First-principles data

formula & space group & system & theory & result \\
\hline
tetragonal NiCu & P4/nmm & - & PET-OMat-S (machine-learned potential) & average volume per atom 11.2 Å³/atom \\
trigonal InAl$_2$Sb$_3$ & P3m1 & (11$\bar{2}$0) face, 4.4 Å thick layer & DFT (PBEsol) & ionization potential 5.05 eV \\